Computed values

compound & symmetry & system & method & mean outward NN displacement Δr around the defect [Å] & maximum change in position of a host atom [Å] \\
\hline
Mo₃SnS₈ & P-6m2 & neutral missing Mo atom (VMo) (site 1 of 2), 36-atom cell & r²SCAN+D3(BJ) & 0.057 & 0.331 \\
MgNi₄S₈ & R-3m & neutral missing S atom (VS) (3-fold site), 26-atom cell & PBE & 0.173 & 0.290 \\